crystal; theory; result
hexagonal Pd2Ge(10-11) deposited on cubic RhSi(100); r²SCAN+rVV10; "interface separation energy 2.70 J/m2; minimum distance across the interface d_min 2.31 angstrom; interfacial contact potential -0.0409 eV"
alpha-strontium disilicide; r2SCAN; "energy liberated by reaction with solid Al 0.26 eV per Al atom; first-stage gravimetric Al uptake capacity 37.5 %"
ζ-Fe2N-type V2C(010) deposited on cubic BP(110); r²SCAN+rVV10; "minimum distance across the interface d_min 1.63 angstrom; dipole-induced potential shift at the interface -1.88 eV"
cubic CdF2(111) on cubic Ar(111); r²SCAN+rVV10 with HSE06 band edges; "valence-band offset (CdF2 minus Ar) 1.23 eV; conduction-band offset (CdF2 minus Ar) -3.95 eV"